Compound & Symmetry & Functional & Formation energy per atom [eV per atom] \\
\hline
hexagonal thorium copper hydride ThCu$_2$H$_2$ & P6/mmm & PET-OMat-S (machine-learned potential) & -0.27 \\
Ca3P4 & Fdd2 & r²SCAN & -1.12 \\